Formula	Symmetry	Theory	Shear modulus [GPa]	Young's modulus [GPa]	Poisson ratio	Density [g/cm³]	Hydrostatic bulk modulus [GPa]	Universal anisotropy index
Y₂FeGe₂	No. 12	r2SCAN meta-GGA	58.9	144	0.23	6.17	87.9	0.17
Sc₃Mg₂Hf	No. 123	r2SCAN meta-GGA	35.4	88.3	0.25	4.28	58.2	2.4